Computed values

At the HISS level, BeAg2SnS4 (space group I-4, #82) shows a calculated E$_g$ (direct) of 2.662 eV and a hole effective mass (harmonic mean over directions) of 0.734 m₀.
According to LDA, a (110)-oriented KHfO$_3$ surface (space group C2/c) (film thickness 7.7 Å) has a calculated E$_g$ (direct) of 2.949 eV.